Calculated properties

compound	symmetry	case	method	remark	result
OH-terminated α-cristobalite SiO₂(101) with 4.9 single Si-OH groups per nm²	-	band of the antisymmetric deformation of CH3 bonded to Mo (2 modes per cell) at the reacting site after the step O-MoCl4* + AlMe3 → O-MoMeCl3* + AlMe2Cl (earlier: MoCl5 binds at O-H and loses Cl as HCl), computational cell 1.6 nm² in area	rev-vdW-DF2	such values missed their lab check in r2SCAN+rVV10; the product may have lower forms	harmonic vibrational frequency (intensity-weighted average) 1368 cm^-1
aqueous cleavage of the Si-O bond of Si(OSi(OH)3)2(OH)-OSi(OH)3 (a cluster model of SiO2) by water (helped by H3PO4)	-	associative pathway, 3 additional explicit waters, etchant concentration 1 mol/L	ωB97M-V/SMD//B3LYP-D4	this method missed its lab check	electronic energy of the pre-reaction complex with respect to the separated reactants -74.8 kJ mol⁻¹; electronic energy of TS1 (Si–O bond formation) relative to the isolated reactants -24.7 kJ mol⁻¹; electronic energy of formation of the first intermediate (adduct) from the isolated reactants -26.5 kJ mol⁻¹; electronic energy of TS2 (H transfer) relative to the separated reactants -14.3 kJ mol⁻¹; electronic energy of the adduct intermediate IM2 with respect to the separated reactants -17.0 kJ mol⁻¹; relative electronic energy of TS3 (Si-O scission, separated reactants set to zero) -5.2 kJ mol⁻¹
anatase TiO2	I41/amd	N on O's site, net spin 1 μB at charge +2 and 0 μB at charge +1, in a metastable form at charge +2	HSE06	one charge is never the lowest (negative U)	trap level E_t − E_v (2+/+) 2.48 eV; trap depth E_c − E_t (2+/+) 1.20 eV
H_i in a-InGaZnO₄ (quench rate 270 K/ps)	-	sample #5, 168 atoms	HSE06 + transition-state theory with r2SCAN prefactors	a learned potential made the glass; the activation energy is too high, to judge by measurements	log10 defect diffusivity (cm²/s), 100 °C, E_F at conduction band minimum, trapping at q = -1 -14.2; log10 defect diffusivity (cm²/s), 200 °C, E_F at conduction band minimum, trapping at q = -1 -11.6; log10 defect diffusivity (cm²/s), 300 °C, E_F at conduction band minimum, trapping at q = -1 -10.0; log10 defect diffusivity (cm²/s), 400 °C, E_F at conduction band minimum, trapping at q = -1 -8.8
the aqueous cleavage of the Si-O bond of Si(OSiH3)F2-OSiH3 (a cluster model of SiO2) by acid hydrolysis with H3O⁺	-	4 further explicit waters, etchant at 1 mol/L, associative path	LC-ωPBE-D3(BJ)/SMD//B3LYP-D4	this method missed its lab check; probably too high, as the hydronium must stay beside the bond	Gibbs energy of activation at 25 °C taken as the largest increase from the reactants or any preceding minimum 66.2 kJ mol⁻¹; log10 of the pseudo-first-order Eyring rate constant per bond in s⁻¹ at 25 °C and 1 mol/L etchant 1.2
Rh(CH2CHCHCH2)Cp adsorbed on Rh(211) precovered with 7.9 NH per nm²	-	slab area 1.78 × 10⁻¹⁴ cm² per cell	r2SCAN+rVV10//rev-vdW-DF2	the same calculation in rev-vdW-DF2 missed its lab check on clean surfaces; the slab's lower magnetic state isn't used	formation energy (against Rh(CH2CHCHCH2)Cp(g)) -1.19 eV
interstitial F in amorphous In-Ga-Zn oxide (In:Ga:Zn = 3:1:2)	-	-	DD-PBE0	a learned potential made the glass; not checked against measurements; a lower hop is often missed; one hop doesn't show how mobile it is	site-to-site standard deviation of the lowest single-hop migration barrier of F in charge state -1 0.46 eV
hydroxylated α-Al₂O₃ (0001) facet with bridge-bonded OH at a surface concentration of 15.3/nm²	-	Si atom (in C2H7NSi; bonded to H and N, and to 2 O of the surface) of the adsorbed product of the step O-H* + O-SiH(NMe2)2* → (O)2SiH(NMe2)* + HNMe2 (earlier: SiH(NMe2)3 binds at O-H and loses NMe2 as HNMe2), adsorbed at an areal density of 0.73/nm²	HSE06 ΔSCF on r2SCAN+rVV10 geometries	not checked against measurements; the product may have lower forms	Si 2p3/2 binding energy shift referenced to Si bonded to H and 3 N in gaseous SiH(NMe2)3 -0.56 eV
gaseous NC4H8	-	name: the neutral radical of the pyrrolidino ligand	binary-encounter-Bethe (BEB) theory on G0W0 levels//ωB97X-D3(BJ)	this method missed its lab check	total electron ionization (EI) cross-section maximum 13.0 Å²
reaction Co(CH3N(CH3)CH2CHN(CH3)CH3)Cl* → CoCl* + CH3N(CH3)CH2CHN(CH3)CH3* on Co(0001)	-	-	harmonic transition-state theory on rev-vdW-DF2	this method missed its lab check on barriers; a lower minimum than the products' lies just after the saddle; an earlier saddle may be higher	300 °C reverse rate constant per site at unit coverages, log10(k/s⁻¹) 6.7
cuprite (dicopper oxide)	-	nearest-neighbor N_{O}–Zn_{Cu} pair, charge 0, C3v symmetry, local vibrational mode: the 2nd highest of 2, 2-fold degenerate	HSE06 at r2SCAN's lattice	its lab check passed, but had no case like this	harmonic wavenumber 692 cm^-1
tetragonal SnO₂ (P42/mnm) doped with 5.7×10²⁰ cm⁻³ I (1.04% of the O sites)	-	periodic array of neutral dopants, undoped r2SCAN lattice, site symmetry m, no SOC	TASK on r2SCAN geometries	not checked against measurements; another form is close in energy, and other methods may prefer it	calculated band centre of the I p gap band above the VBM 0.28 eV; calculated lower bound of the I p defect band in the gap, referenced to the VB edge 0.27 eV; calculated top of the I p impurity level in the band gap, relative to the valence band maximum 0.30 eV; occupation of the in-gap I p state 100 %; share on I of the I p level in the gap 34 %